Simulation summary

Formula, Space group, Theory, Magnetic polarization J [T], P(EF) [%]
Ni4Pt3, "Immm, orthorhombic", r2SCAN meta-GGA, 0.60, -67
La3Ag3Zn, "C2/m, monoclinic", r2SCAN meta-GGA, 0.035, 2
MgZr4Au5, "P4/mmm, tetragonal", r2SCAN meta-GGA, 0.002, -1
CsRb2NpCl8, "P2/m, monoclinic", r2SCAN+rVV10, 0.094, 65